r2SCAN on r2SCAN+rVV10 geometries gives a surface Ru atom (bonded to 9 Ru, and to N of the adsorbate; level with the adsorbate-free surface's top heavy atom) beside intact adsorbed pyridine on pristine Ru(0001) (coverage 0.99 per nm²) an atoms-in-molecules (AIM) charge on Ru in the ground state of 0.18 e and a net Bader charge of the core-ionized ruthenium atom, core-hole charge included of -0.12 e.